formula; symmetry; case; theory; remark; result
ordered Sn₀.₅Si₀.₅O₂; P2; -; PBE; -; m_h* (harmonic average over directions) 5.896 m0
HfCs₂F₆; P3̄m1; -; GLLB-SC; doubtful; m_h* (harmonic average over directions) 2.001 m0
ordered SnS₁.₅Se₀.₅; P3m1; -; PBE+D3(BJ); -; m_h* (harmonic average over directions) 0.568 m0
WSeTe; -; sheet; PBE; -; "m_h* (harmonic average over directions) 0.523 m0; average two-dimensional elastic modulus E_2D 100.6 N/m"